When tetragonal Sr2ZrCrO6 (P4/mmm, no. 123) is calculated with DFT-PBE (remark: doubtful: it includes the strain energy of another functional's geometry), the formation enthalpy is -2.78 eV atom⁻¹.